Computed values

* Ni5O5·H2O (P-1): r2SCAN+U+rVV10 volume 8.6 Å^3/atom
* Na4SrLa3Ta2V6O24 (C2): r2SCAN meta-GGA volume 11.5 Å^3/atom
* MgTaO3 (R32): r2SCAN meta-GGA volume 10.9 Å^3/atom
* Ba3V4Ag3 (C2/m), no spin: r2SCAN meta-GGA volume 27.0 Å^3/atom
* NbCoPd4 (Amm2): r2SCAN meta-GGA volume 14.7 Å^3/atom
* FeHfZrS5 (C2/m): r2SCAN+rVV10 volume 21.8 Å^3/atom
* In3Al5As8 (C2): HSE06 hybrid DFT volume 24.8 Å^3/atom
* Ge2Se3 (P-31m), no spin: r2SCAN+rVV10 volume 27.6 Å^3/atom
* ZrSi2N4 (Cc): r2SCAN meta-GGA volume 12.3 Å^3/atom
* SnSi3 (P63/mmc): r2SCAN meta-GGA volume 23.5 Å^3/atom
* Mn5PdPt4 (P4/m): r2SCAN meta-GGA volume 14.7 Å^3/atom
* Sr9La6Al6Re2Tc2O35 (C2/m): r2SCAN meta-GGA volume 12.5 Å^3/atom
* Ba3VO5 (I4/mcm): r2SCAN+U volume 17.4 Å^3/atom
* MnFe3SiB4 (P4_2mc): r2SCAN meta-GGA volume 8.4 Å^3/atom
* LaCmAu2 (P2_1/m): r2SCAN meta-GGA volume 26.4 Å^3/atom
* SiB2CS2 (R3m): r2SCAN+rVV10 volume 12.7 Å^3/atom